Computed values

With r2SCAN+rVV10, we obtain for the reaction MoCl5 → MoCl4* + Cl* at a full inhibitor layer of trichloro(propyl)silane (bound by Si(nPr)Cl3 + H* → SiC3H7Cl2* + HCl; 2.7 per nm²), less one molecule per cell, on amorphous Al2O3 with 7.2 OH per nm² (1.11 nm² cell) (remark: one patch of a glass that a learned potential made; the slab has a lower form) a q_Bader of the reacting Al atom at the transition state of 2.59 e, a q_Bader of the reacting O atom at the transition state of -1.35 e, a q_Bader of the reacting Mo atom at the transition state of 2.12 e and a q_Bader of the reacting Cl atom at the transition state of -0.70 e.